Formula	Symmetry	Case	Functional	⟨dNN⟩ [Å]	Geometric slab thickness excluding atomic radii [Å]	Shortest interatomic distance [Å]
monoclinic GeSiN2O	P2_1	(1 0 0) slab, 4.8 Å film	PBE	1.663	3.296	1.606